Relaxed structures from a DFT study of an O vacancy near the interface of monoclinic HfO2(001) on amorphous SiO2

They can include metastable forms and reference structures, such as a clean host or a free molecule. Learned potentials proposed many of the starting structures, and made any amorphous part.

A reaction's end (HHf50O177Si39, charge +1), relaxed in r2SCAN:
267
Lattice="11.4649 0 0 0.1224 11.5557 0 0 0 26.6217" pbc="T T T"
O 0.55 4.045 0.031
O 0.93 6.706 0.035
O 10.512 1.815 0.083
O 2.85 8.562 0.14
O 8.14 8.762 0.113
O 3.48 11.276 0.08
O 6.114 4.149 0.304
O 0.543 9.263 0.429
O 2.796 2.259 0.524
O 9.645 5.221 0.526
O 7.466 0.258 0.619
O 5.573 7.031 0.685
Hf 5.696 11.391 0.711
Hf 3.691 6.788 0.983
Hf 10.041 9.156 1.126
Hf 0.794 2.218 1.218
Hf 7.718 4.496 1.238
Hf 9.116 0.839 1.405
Hf 4.714 3.164 1.394
Hf 0.14 5.576 1.549
Hf 2.423 10.084 1.56
Hf 6.894 8.002 1.704
O 1.202 0.291 1.775
O 8.31 2.701 1.796
O 3.662 4.914 1.769
O 10.548 7.345 1.89
O 5.932 9.738 1.927
O 5.484 1.433 2.37
O 10.147 10.709 2.412
O 0.932 3.769 2.525
O 7.774 6.17 2.46
O 3.339 8.353 2.574
O 10.833 1.741 2.739
O 6.309 4.021 2.828
O 1.684 6.296 2.753
O 8.635 8.7 2.778
O 3.879 10.952 2.762
O 3.551 2.855 3.236
O 10.366 5.135 3.229
O 1.237 9.716 3.234
O 8.16 0.568 3.29
O 5.895 7.566 3.464
Hf 0.248 0.019 3.679
Hf 7.157 2.305 3.711
Hf 2.627 4.631 3.687
Hf 9.507 6.962 3.72
Hf 4.862 9.351 3.765
Hf 3.996 1.054 4.041
Hf 1.798 7.926 4.128
Hf 10.881 3.364 4.158
Hf 6.331 5.683 4.191
Hf 8.663 10.325 4.157
O 1.964 0.775 4.409
O 8.874 3.047 4.498
O 4.332 5.391 4.476
O 11.242 7.583 4.515
O 6.67 10.016 4.493
O 5.886 1.319 5.04
O 10.565 10.571 5.048
O 1.332 3.644 5.092
O 8.241 5.937 5.111
O 3.672 8.253 5.162
O 11.178 1.48 5.338
O 4.387 10.735 5.347
O 6.621 3.785 5.391
O 2.071 6.091 5.387
O 8.974 8.391 5.392
O 3.614 2.045 5.903
O 1.38 8.981 5.897
O 10.515 4.385 5.955
O 5.971 6.598 6.05
O 8.288 11.311 5.955
Hf 1.612 1.743 6.303
Hf 10.87 8.624 6.347
Hf 6.28 10.961 6.331
Hf 8.499 4.057 6.363
Hf 3.939 6.359 6.385
Hf 9.928 0.427 6.732
Hf 5.332 2.754 6.735
Hf 0.79 5.066 6.793
Hf 7.718 7.351 6.807
Hf 3.118 9.654 6.755
O 2.151 11.448 7.04
O 8.987 2.242 7.135
O 4.383 4.537 7.141
O 6.729 9.125 7.112
O 11.33 6.859 7.217
O 10.896 10.272 7.641
O 6.221 1.048 7.668
O 1.668 3.351 7.707
O 8.59 5.651 7.769
O 4.017 7.954 7.769
O 4.789 10.519 7.937
O 0.114 1.29 7.954
O 7.03 3.624 8.002
O 2.455 5.917 8.031
O 9.367 8.191 8.04
O 8.849 0.087 8.531
O 4.287 2.433 8.544
O 2.011 9.295 8.5
O 11.171 4.71 8.617
O 6.682 7.033 8.69
Hf 7.924 1.874 8.923
Hf 1.1 11.112 8.891
Hf 3.333 4.212 8.988
Hf 5.677 8.805 8.961
Hf 10.241 6.515 9.081
Hf 4.711 0.599 9.303
Hf 0.17 2.897 9.385
Hf 9.39 9.828 9.372
Hf 7.11 5.205 9.454
Hf 2.506 7.555 9.468
O 2.715 0.25 9.672
O 7.401 9.539 9.73
O 9.648 2.441 9.874
O 5.103 4.887 9.868
O 0.54 7.101 9.919
O 11.273 10.129 10.207
O 6.602 0.841 10.261
O 2.036 3.178 10.303
O 8.981 5.379 10.403
O 4.444 7.732 10.398
O 7.344 3.292 10.548
O 5.144 10.233 10.52
O 0.469 0.993 10.55
O 2.84 5.606 10.64
O 9.7 7.921 10.728
O 4.325 1.617 11.08
O 2.124 8.841 11.107
O 8.978 10.954 11.144
O 11.264 3.867 11.265
Hf 2.319 1.208 11.544
O 6.724 6.107 11.522
Hf 9.224 3.621 11.609
Hf 4.717 5.914 11.648
Hf 7.068 10.461 11.617
Hf 0.123 8.251 11.718
Hf 6.139 2.194 11.813
Hf 10.761 11.538 11.843
Hf 3.867 9.465 11.915
Hf 1.562 4.593 12.047
Hf 8.418 7.026 12.39
O 7.529 8.754 12.371
O 3.033 11.14 12.357
O 5.013 3.851 12.503
O 1.472 6.877 12.575
O 11.01 9.833 12.712
O 9.647 1.659 12.805
O 7.221 0.666 12.889
O 2.544 2.887 12.851
O 4.016 7.706 13.011
O 0.709 0.662 13.149
O 7.615 3.071 13.063
O 9.362 4.938 13.098
O 5.466 10.503 13.095
O 10.489 7.074 13.176
O 3.291 5.39 13.284
O 4.782 1.588 13.617
Si 3.999 3.094 13.558
Si 2.72 6.885 13.604
Si 8.258 1.703 13.665
O 0.483 4.783 13.667
Si 10.595 5.588 13.95
Si 5.036 0.038 14.257
O 1.603 9.828 14.27
O 8.066 6.923 14.359
Si 0.841 11.298 14.473
O 10.79 11.044 15.047
O 3.872 3.506 15.069
O 2.294 7.406 15.078
O 3.931 11.017 15.093
O 8.208 1.673 15.287
O 6.145 0.24 15.399
O 10.406 5.402 15.547
Si 1.595 8.8 15.541
O 8.942 9.134 15.504
O 1.532 0.42 15.72
Si 8.215 7.686 15.757
O 11.504 8.649 15.933
Si 10.331 9.787 15.981
Si 6.89 1.385 16.246
Si 2.903 11.118 16.322
O 5.997 2.741 16.427
O 6.755 7.877 16.402
Si 4.603 3.584 16.496
O 2.421 9.6 16.699
O 4.779 5.162 16.774
O 9.031 6.939 16.975
Si 10.247 5.884 17.08
O 3.536 2.976 17.535
O 10.191 10.327 17.481
O 3.425 0.321 17.581
O 0.148 6.595 17.58
O 4.56 7.715 17.648
O 7.194 0.789 17.717
Si 6.069 8.328 17.776
Si 4.194 6.152 17.922
O 6.292 9.916 17.87
O 2.615 5.986 18.108
O 9.994 4.716 18.22
Si 3.071 1.693 18.381
O 1.49 1.702 18.683
Si 7.012 11.087 18.724
Si 1.204 6.369 18.773
Si 10.042 10.576 19.055
O 6.645 7.705 19.177
O 4.963 5.672 19.262
O 10.73 0.359 19.437
O 8.448 10.68 19.38
O 1.352 7.711 19.646
O 3.949 1.734 19.72
Si 10.701 4.386 19.674
O 0.651 5.176 19.716
Si 0.364 1.468 19.829
O 10.736 9.362 19.885
O 5.93 11.389 19.886
O 10.99 2.831 19.957
Si 6.133 6.447 20.051
O 7.375 5.469 20.329
Si 0.713 8.917 20.481
O 1.791 10.137 20.457
Si 4.791 0.78 20.703
O 9.793 4.858 20.935
O 1.158 1.021 21.196
Si 8.322 4.996 21.547
O 5.461 6.835 21.491
O 5.796 1.703 21.555
Si 2.161 11.255 21.584
O 3.77 11.54 21.575
O 5.196 4.202 21.994
O 0.514 8.486 22.041
O 7.729 3.579 22.129
Si 6.225 3.005 22.376
Si 5.011 5.711 22.562
O 8.294 6.142 22.724
O 1.651 10.634 23.026
O 3.535 5.864 23.143
Si 0.746 9.315 23.404
O 6.066 2.512 23.924
O 5.961 5.829 23.871
Si 7.379 6.533 24.011
O 10.773 9.685 24.061
O 10.188 0.633 24.305
O 1.702 4.691 24.334
O 7.204 8.1 24.318
O 11.316 2.905 24.385
O 8.292 10.392 24.521
O 3.543 1.423 24.591
Si 3.207 5.179 24.582
O 1.409 8.39 24.556
O 10.658 5.37 24.7
Si 9.824 10.734 24.82
Si 4.811 2.437 24.914
O 4.118 3.889 24.968
Si 0.352 4.296 25.038
Si 11.137 1.551 25.195
O 8.082 5.872 25.335
Si 7.35 9.353 25.34
O 1.154 1 25.688
Si 9.637 6.03 25.737
O 3.373 6.2 25.779
H 9.989 7.461 25.825
O 6.01 10.078 25.823
Si 2.787 1.056 25.979
Si 1.389 8.165 26.15
O 5.222 1.805 26.377
O 9.976 10.773 26.441

A reaction's end (HHf50O177Si39, charge +1), relaxed in r2SCAN:
267
Lattice="11.4649 0 0 0.1224 11.5557 0 0 0 26.6217" pbc="T T T"
O 10.458 1.848 0.078
O 0.521 4.074 0.053
O 2.844 8.629 0.105
O 7.97 8.899 0.07
O 3.404 11.311 0.053
O 1.12 6.722 0.192
O 6.11 4.16 0.281
O 0.496 9.278 0.396
O 2.764 2.277 0.522
O 7.432 0.27 0.606
O 9.7 5.402 0.676
Hf 5.659 11.416 0.662
O 5.473 7.003 0.751
Hf 9.909 9.128 0.877
Hf 3.561 6.775 0.962
Hf 0.761 2.209 1.192
Hf 7.736 4.542 1.182
Hf 9.086 0.848 1.391
Hf 4.71 3.189 1.376
Hf 2.402 10.094 1.539
Hf 0.169 5.507 1.574
O 1.158 0.28 1.742
O 3.591 4.897 1.746
Hf 6.828 7.995 1.672
O 8.299 2.74 1.775
O 5.866 9.733 1.868
O 10.788 7.508 2.031
O 10.088 10.689 2.332
O 5.464 1.444 2.353
H 11.481 8.051 2.441
O 0.919 3.753 2.529
O 7.759 6.169 2.474
O 3.307 8.355 2.58
O 10.812 1.739 2.728
O 8.644 8.641 2.686
O 3.842 10.959 2.749
O 6.285 4.042 2.799
O 1.681 6.287 2.819
O 3.549 2.86 3.238
O 1.175 9.656 3.193
O 8.146 0.59 3.275
O 10.394 5.177 3.268
O 5.906 7.591 3.479
Hf 0.335 11.552 3.636
Hf 7.134 2.329 3.681
Hf 2.625 4.618 3.703
Hf 4.848 9.36 3.74
Hf 9.455 6.962 3.777
Hf 3.978 1.055 4.025
Hf 8.661 10.318 4.074
Hf 10.861 3.359 4.161
Hf 6.313 5.686 4.173
Hf 1.837 7.912 4.177
O 1.932 0.757 4.387
O 6.665 10.034 4.437
O 8.856 3.067 4.483
O 4.32 5.41 4.465
O 11.232 7.576 4.537
O 5.872 1.327 5.02
O 10.546 10.553 5.004
O 1.316 3.644 5.094
O 8.231 5.933 5.12
O 3.686 8.257 5.173
O 11.155 1.472 5.322
O 4.386 10.735 5.332
O 6.603 3.79 5.374
O 2.075 6.093 5.421
O 8.952 8.384 5.367
O 3.594 2.038 5.891
O 1.378 8.993 5.901
O 8.288 11.293 5.905
O 10.502 4.369 5.969
O 5.967 6.585 6.052
Hf 1.591 1.733 6.287
Hf 10.863 8.621 6.34
Hf 6.289 10.961 6.298
Hf 8.482 4.048 6.361
Hf 3.943 6.352 6.402
Hf 9.908 0.416 6.704
Hf 5.32 2.742 6.718
Hf 0.779 5.059 6.801
Hf 7.701 7.349 6.814
Hf 3.125 9.662 6.762
O 2.152 11.45 7.037
O 8.967 2.228 7.116
O 4.372 4.526 7.133
O 6.72 9.126 7.096
O 11.325 6.859 7.221
O 6.215 1.04 7.646
O 10.891 10.276 7.62
O 1.659 3.341 7.706
O 8.58 5.646 7.769
O 4.012 7.95 7.775
O 0.101 1.286 7.94
O 4.786 10.515 7.929
O 7.02 3.618 7.993
O 2.454 5.909 8.045
O 9.359 8.191 8.029
O 8.829 0.074 8.506
O 4.284 2.426 8.535
O 2.011 9.296 8.502
O 11.168 4.71 8.623
O 6.674 7.033 8.687
Hf 7.915 1.867 8.911
Hf 1.092 11.114 8.882
Hf 3.329 4.204 8.99
Hf 5.669 8.806 8.959
Hf 10.234 6.514 9.082
Hf 4.704 0.595 9.294
Hf 0.166 2.89 9.38
Hf 9.383 9.829 9.362
Hf 7.108 5.2 9.451
Hf 2.499 7.552 9.471
O 2.709 0.248 9.668
O 7.396 9.53 9.728
O 9.64 2.436 9.859
O 5.1 4.887 9.863
O 0.534 7.098 9.919
O 6.595 0.838 10.248
O 11.263 10.129 10.192
O 2.033 3.171 10.304
O 8.978 5.368 10.396
O 4.44 7.732 10.398
O 0.464 0.991 10.544
O 7.338 3.288 10.539
O 5.139 10.229 10.516
O 2.838 5.599 10.643
O 9.695 7.91 10.73
O 4.321 1.612 11.075
O 2.116 8.834 11.111
O 8.973 10.955 11.131
O 11.26 3.856 11.263
Hf 2.316 1.206 11.542
O 6.724 6.107 11.525
Hf 9.221 3.618 11.602
Hf 4.714 5.911 11.647
Hf 7.064 10.457 11.613
Hf 0.116 8.238 11.722
Hf 6.135 2.189 11.805
Hf 10.758 11.533 11.837
Hf 3.862 9.461 11.914
Hf 1.559 4.586 12.05
Hf 8.414 7.026 12.41
O 7.531 8.757 12.379
O 3.029 11.137 12.353
O 5.012 3.849 12.492
O 1.468 6.865 12.573
O 11.003 9.826 12.702
O 9.645 1.653 12.794
O 7.218 0.661 12.879
O 2.547 2.884 12.858
O 4.01 7.703 13.011
O 0.707 0.654 13.144
O 7.614 3.065 13.055
O 9.355 4.934 13.097
O 5.462 10.503 13.089
O 10.489 7.065 13.188
O 3.29 5.386 13.282
O 4.784 1.59 13.618
Si 4.005 3.099 13.56
Si 2.716 6.878 13.604
Si 8.257 1.697 13.655
O 0.477 4.773 13.669
Si 10.588 5.574 13.96
Si 5.037 0.037 14.254
O 1.597 9.817 14.267
O 8.081 6.933 14.383
Si 0.842 11.292 14.47
O 10.789 11.042 15.038
O 3.907 3.537 15.067
O 2.283 7.397 15.076
O 3.931 11.018 15.09
O 8.213 1.663 15.276
O 6.152 0.229 15.393
Si 1.592 8.794 15.544
O 8.941 9.147 15.534
O 10.397 5.37 15.557
O 1.533 0.409 15.72
Si 8.242 7.685 15.789
O 11.503 8.655 15.952
Si 10.336 9.8 15.995
Si 6.9 1.372 16.242
Si 2.907 11.11 16.322
O 6.007 2.724 16.429
Si 4.62 3.576 16.505
O 6.79 7.841 16.458
O 2.433 9.588 16.693
O 4.818 5.142 16.83
O 9.095 6.956 16.991
Si 10.286 5.871 17.093
O 3.534 2.954 17.515
O 0.225 6.539 17.547
O 10.214 10.368 17.486
O 3.425 0.306 17.587
O 7.213 0.777 17.71
O 4.595 7.696 17.7
Si 6.1 8.316 17.823
O 6.315 9.908 17.882
Si 4.248 6.131 17.986
O 2.672 5.951 18.181
O 10.014 4.739 18.267
Si 3.08 1.682 18.383
O 1.503 1.696 18.702
Si 7.032 11.085 18.73
Si 1.243 6.362 18.785
Si 10.059 10.598 19.064
O 6.679 7.725 19.237
O 5.037 5.67 19.321
O 8.466 10.687 19.389
O 10.736 0.382 19.465
O 1.37 7.737 19.608
O 3.973 1.737 19.713
Si 10.721 4.407 19.724
O 0.665 5.208 19.758
Si 0.382 1.479 19.856
O 10.758 9.378 19.879
O 5.95 11.396 19.889
O 11.025 2.851 19.989
Si 6.184 6.468 20.126
O 7.439 5.516 20.427
Si 0.737 8.928 20.465
O 1.816 10.149 20.453
Si 4.815 0.791 20.705
O 9.832 4.862 21.005
O 1.177 1.02 21.22
O 5.82 1.72 21.551
Si 8.368 5.001 21.642
O 5.503 6.856 21.561
Si 2.189 11.253 21.592
O 3.796 11.552 21.578
O 5.252 4.224 22.02
O 0.537 8.483 22.021
O 7.769 3.562 22.169
Si 6.256 3.008 22.392
Si 5.06 5.719 22.625
O 8.343 6.096 22.864
O 1.695 10.609 23.029
O 3.55 5.838 23.131
Si 0.74 9.318 23.384
O 6.054 2.507 23.934
O 5.997 5.814 23.95
O 10.762 9.779 23.965
Si 7.413 6.539 24.132
O 10.147 0.731 24.265
O 7.159 8.132 24.289
O 11.117 3.097 24.429
O 1.637 4.745 24.367
O 8.258 10.445 24.433
O 3.517 1.428 24.57
Si 3.169 5.185 24.568
O 1.326 8.36 24.558
Si 9.792 10.805 24.722
Si 4.781 2.443 24.898
O 10.675 5.67 24.912
O 4.065 3.882 24.957
Si 0.252 4.462 25.084
Si 11.053 1.685 25.165
Si 7.265 9.438 25.244
O 8.12 6.032 25.526
O 1.097 1.154 25.639
O 3.413 6.228 25.729
O 5.933 10.202 25.695
Si 2.736 1.1 25.952
Si 9.695 6.481 25.977
Si 1.372 8.187 26.156
O 9.936 10.801 26.35
O 5.185 1.822 26.367

A reaction's end (HHf50O177Si39, charge +1), relaxed in HSE06:
267
Lattice="11.4649 0 0 0.1224 11.5557 0 0 0 26.6217" pbc="T T T"
O 0.545 4.043 0.038
O 0.923 6.71 0.039
O 10.522 1.806 0.092
O 2.848 8.558 0.147
O 8.149 8.757 0.109
O 3.489 11.281 0.089
O 6.129 4.137 0.319
O 0.548 9.261 0.435
O 2.806 2.263 0.532
O 9.638 5.224 0.517
O 7.478 0.264 0.622
O 5.571 7.037 0.693
Hf 5.715 11.393 0.702
Hf 3.692 6.789 0.989
Hf 10.046 9.157 1.128
Hf 0.804 2.217 1.223
Hf 7.725 4.493 1.253
Hf 9.122 0.843 1.417
Hf 4.721 3.165 1.404
Hf 0.135 5.579 1.552
Hf 2.427 10.086 1.567
Hf 6.893 8.008 1.704
O 1.212 0.293 1.786
O 8.319 2.701 1.812
O 3.675 4.918 1.784
O 10.545 7.344 1.894
O 5.93 9.741 1.927
O 5.484 1.435 2.373
O 10.148 10.711 2.414
O 0.929 3.775 2.528
O 7.771 6.175 2.463
O 3.336 8.356 2.578
O 10.845 1.739 2.742
O 6.321 4.019 2.837
O 1.687 6.293 2.751
O 8.638 8.702 2.776
O 3.877 10.946 2.776
O 3.553 2.854 3.234
O 10.363 5.135 3.224
O 1.239 9.717 3.233
O 8.165 0.568 3.293
O 5.897 7.568 3.46
Hf 0.252 0.017 3.682
Hf 7.162 2.302 3.716
Hf 2.63 4.63 3.686
Hf 9.508 6.961 3.719
Hf 4.864 9.35 3.766
Hf 3.994 1.053 4.046
Hf 1.795 7.924 4.131
Hf 10.881 3.364 4.162
Hf 6.329 5.686 4.195
Hf 8.662 10.323 4.162
O 1.965 0.778 4.416
O 8.877 3.047 4.506
O 4.333 5.391 4.483
O 11.241 7.585 4.518
O 6.671 10.017 4.497
O 5.882 1.323 5.043
O 1.329 3.648 5.094
O 8.236 5.943 5.112
O 10.562 10.577 5.05
O 3.667 8.258 5.162
O 11.184 1.48 5.339
O 4.395 10.733 5.35
O 6.628 3.785 5.392
O 2.077 6.091 5.383
O 8.98 8.391 5.389
O 3.616 2.048 5.901
O 10.516 4.391 5.95
O 1.381 8.982 5.894
O 5.971 6.604 6.045
O 8.289 11.314 5.952
Hf 1.617 1.747 6.302
Hf 10.874 8.628 6.346
Hf 6.284 10.966 6.33
Hf 8.503 4.06 6.362
Hf 3.942 6.363 6.381
Hf 9.928 0.433 6.735
Hf 5.333 2.761 6.736
Hf 0.789 5.071 6.794
Hf 7.717 7.358 6.808
Hf 3.117 9.66 6.756
O 2.151 11.451 7.043
O 8.989 2.245 7.139
O 4.385 4.542 7.144
O 6.731 9.13 7.116
O 11.33 6.862 7.218
O 10.893 10.277 7.641
O 6.217 1.054 7.67
O 1.664 3.356 7.708
O 8.584 5.658 7.765
O 4.012 7.961 7.768
O 4.794 10.521 7.935
O 0.119 1.291 7.952
O 7.035 3.624 7.998
O 2.459 5.918 8.025
O 9.371 8.193 8.037
O 8.848 0.089 8.527
O 4.287 2.437 8.538
O 2.013 9.3 8.498
O 11.171 4.712 8.608
O 6.68 7.037 8.681
Hf 7.923 1.875 8.918
Hf 1.1 11.114 8.886
Hf 3.334 4.214 8.982
Hf 5.678 8.807 8.956
Hf 10.241 6.514 9.075
Hf 4.708 0.602 9.302
Hf 0.167 2.9 9.385
Hf 9.386 9.83 9.373
Hf 7.108 5.209 9.45
Hf 2.5 7.557 9.464
O 2.714 0.261 9.668
O 7.399 9.544 9.733
O 9.648 2.442 9.873
O 5.103 4.892 9.866
O 0.538 7.103 9.919
O 11.266 10.141 10.203
O 6.596 0.851 10.261
O 2.03 3.189 10.304
O 8.977 5.376 10.388
O 4.439 7.741 10.392
O 7.348 3.294 10.539
O 5.146 10.235 10.517
O 0.474 0.998 10.551
O 2.844 5.61 10.632
O 9.705 7.919 10.726
O 4.323 1.627 11.07
O 2.122 8.834 11.102
O 8.978 10.954 11.142
O 11.261 3.874 11.252
Hf 2.325 1.215 11.537
O 6.724 6.117 11.511
Hf 9.225 3.625 11.597
Hf 4.717 5.924 11.637
Hf 7.069 10.465 11.614
Hf 0.121 8.251 11.716
Hf 6.135 2.205 11.808
Hf 10.763 11.539 11.84
Hf 3.863 9.469 11.907
Hf 1.559 4.6 12.039
O 3.023 11.139 12.34
Hf 8.412 7.034 12.4
O 7.524 8.761 12.374
O 5.014 3.863 12.496
O 1.468 6.871 12.571
O 11.02 9.837 12.705
O 9.639 1.657 12.801
O 2.546 2.896 12.847
O 7.212 0.677 12.884
O 7.62 3.075 13.048
O 4.01 7.702 12.996
O 9.35 4.953 13.081
O 5.458 10.516 13.088
O 0.697 0.653 13.156
O 10.485 7.075 13.178
O 3.288 5.389 13.272
O 4.782 1.606 13.6
Si 3.999 3.114 13.551
Si 2.72 6.882 13.593
Si 8.253 1.709 13.656
O 0.47 4.781 13.65
Si 10.586 5.585 13.939
Si 5.033 0.059 14.242
O 1.602 9.822 14.269
O 8.057 6.925 14.366
Si 0.825 11.28 14.473
O 3.89 3.519 15.063
O 2.304 7.407 15.064
O 10.782 11.015 15.056
O 3.919 11.063 15.075
O 8.198 1.685 15.277
O 6.138 0.257 15.387
O 10.4 5.379 15.533
Si 1.614 8.8 15.539
O 8.966 9.094 15.543
O 1.507 0.403 15.723
Si 8.215 7.659 15.775
O 11.535 8.647 15.962
Si 10.347 9.765 16.006
Si 6.887 1.393 16.241
Si 2.897 11.125 16.307
O 5.995 2.745 16.439
O 6.762 7.872 16.422
Si 4.601 3.584 16.499
O 2.458 9.596 16.679
O 4.768 5.159 16.792
O 9.012 6.878 16.978
Si 10.239 5.838 17.071
O 3.527 2.967 17.521
O 10.207 10.31 17.502
O 3.405 0.323 17.573
O 0.133 6.556 17.571
O 7.192 0.782 17.703
O 4.561 7.71 17.653
Si 6.066 8.324 17.788
Si 4.183 6.154 17.931
O 6.292 9.91 17.883
O 2.603 5.997 18.116
O 10 4.666 18.206
Si 3.06 1.692 18.374
O 1.484 1.707 18.686
Si 7.013 11.089 18.721
Si 1.183 6.357 18.771
Si 10.04 10.579 19.068
O 6.633 7.702 19.19
O 4.942 5.676 19.274
O 10.727 0.363 19.438
O 8.447 10.691 19.377
O 1.306 7.701 19.639
O 3.942 1.726 19.709
Si 10.695 4.365 19.67
O 0.638 5.164 19.714
Si 0.366 1.461 19.834
O 10.722 9.377 19.92
O 5.937 11.402 19.881
O 10.995 2.821 19.981
Si 6.116 6.446 20.058
O 7.351 5.461 20.326
Si 0.699 8.906 20.491
O 1.792 10.11 20.46
Si 4.787 0.78 20.693
O 9.771 4.847 20.912
O 1.163 0.997 21.19
O 5.778 1.711 21.549
Si 8.307 4.989 21.533
O 5.445 6.836 21.494
Si 2.166 11.233 21.576
O 3.772 11.527 21.558
O 5.191 4.207 22.009
O 7.718 3.575 22.122
O 0.515 8.472 22.05
Si 6.215 3.004 22.375
Si 5.006 5.716 22.57
O 8.29 6.141 22.702
O 1.663 10.617 23.019
O 3.534 5.863 23.16
Si 0.753 9.308 23.405
O 6.061 2.501 23.919
O 5.965 5.85 23.867
Si 7.39 6.539 23.993
O 10.784 9.687 24.06
O 10.205 0.63 24.316
O 1.713 4.664 24.344
O 7.225 8.105 24.309
O 11.314 2.901 24.397
O 8.306 10.39 24.518
O 3.546 1.426 24.6
Si 3.21 5.171 24.593
O 1.412 8.393 24.564
O 10.673 5.367 24.701
Si 9.835 10.731 24.82
Si 4.814 2.435 24.916
O 4.133 3.889 24.974
Si 0.357 4.29 25.045
Si 11.146 1.549 25.207
O 8.097 5.87 25.305
Si 7.366 9.351 25.336
O 1.166 1.016 25.707
Si 9.643 6.027 25.727
O 3.362 6.185 25.794
H 9.992 7.457 25.815
O 6.03 10.075 25.821
Si 2.801 1.062 25.992
Si 1.389 8.164 26.156
O 5.22 1.803 26.378
O 9.981 10.764 26.439
